Simulation summary

MgTa2O6 (space group P42/mnm), (001) surface, 4.6 Å film by DFT-PBE => γ<sub>surf</sub> 2.52 J/m^2
In<sub>4</sub>Ga<sub>2</sub>TeSe<sub>5</sub> (space group Cm) by r2SCAN+D3(BJ) => average electron effective mass 0.12 m₀
Ge<sub>3</sub>SiO<sub>8</sub> (space group P2/m), nitrogen at the oxygen position (NO) (site 3 of 4), 12.5% N doping by DFT-PBE (remark: doubtful) => calculated gap between the highest occupied and lowest unoccupied levels 0.654 eV
zinc-blende InP (space group F-43m), (110) surface, 12.6 Å film by PBEsol+D3 => ionization energy 5.14 eV [expt.: ionisation energy = 5.69 eV ((110) face, photothreshold)]